First-principles data

manganese(III) phosphate (MnPO₄) (C2/c, monoclinic), evaluated at temperature T = 300 K / r²SCAN+U / lattice thermal conductivity κ_L of an individual 100 nm crystallite along the a axis 7.2 W/m·K / lattice thermal conductivity κ_L of an individual 100 nm crystallite along the b axis 6.1 W/m·K / c-axis lattice thermal conductivity of a single 100 nm grain 4.5 W/m·K
Gd₃(BO₃)₂F₃ (C2/c, monoclinic), evaluated at temperature T = 300 K / r2SCAN meta-GGA / lattice thermal conductivity κ_L of an individual 100 nm crystallite along the a axis 1.6 W/m·K / lattice thermal conductivity κ_L of an individual 100 nm crystallite along the b axis 1.5 W/m·K / c-axis lattice thermal conductivity of a single 100 nm grain 1.8 W/m·K
o-Ni₄B₃, evaluated at temperature T = 600 K / r2SCAN meta-GGA (remark: metallic, and in good metals electrons carry most of the heat; the lattice part leaves out scattering by electrons, so may be too high) / lattice thermal conductivity κ_L of an individual 100 nm crystallite along the a axis 3.0 W/m·K / lattice thermal conductivity κ_L of an individual 100 nm crystallite along the b axis 3.7 W/m·K / c-axis lattice thermal conductivity of a single 100 nm grain 3.2 W/m·K
Mn₂O₃F (Amm2, orthorhombic), evaluated at temperature T = 600 K / r²SCAN+U / lattice thermal conductivity κ_L of an individual 100 nm crystallite along the a axis 14 W/m·K / lattice thermal conductivity κ_L of an individual 100 nm crystallite along the b axis 8.9 W/m·K / c-axis lattice thermal conductivity of a single 100 nm grain 2.2 W/m·K
BaCa₄Co₂N₄ (P4/ncc, tetragonal), evaluated at temperature T = 600 K / r2SCAN meta-GGA / lattice thermal conductivity κ_L of an individual 100 nm crystallite along the a axis 1.4 W/m·K / lattice thermal conductivity κ_L of an individual 100 nm crystallite along the b axis 1.4 W/m·K / c-axis lattice thermal conductivity of a single 100 nm grain 2.3 W/m·K
Gd₄GeO₈ (Pnma, orthorhombic), evaluated at temperature T = 600 K / r2SCAN meta-GGA / lattice thermal conductivity κ_L of an individual 100 nm crystallite along the a axis 1.1 W/m·K / lattice thermal conductivity κ_L of an individual 100 nm crystallite along the b axis 1.6 W/m·K / c-axis lattice thermal conductivity of a single 100 nm grain 1.6 W/m·K
zinc diselenite (ZnSe₂O₅) (Pbcn, orthorhombic), evaluated at temperature T = 300 K / r2SCAN meta-GGA / lattice thermal conductivity κ_L of an individual 100 nm crystallite along the a axis 1.9 W/m·K / lattice thermal conductivity κ_L of an individual 100 nm crystallite along the b axis 1.4 W/m·K / c-axis lattice thermal conductivity of a single 100 nm grain 1.7 W/m·K
4H-barium manganite (P6₃/mmc, hexagonal), evaluated at temperature T = 300 K / r²SCAN+U / lattice thermal conductivity κ_L of an individual 100 nm crystallite along the a axis 4.1 W/m·K / lattice thermal conductivity κ_L of an individual 100 nm crystallite along the b axis 4.1 W/m·K / c-axis lattice thermal conductivity of a single 100 nm grain 5.1 W/m·K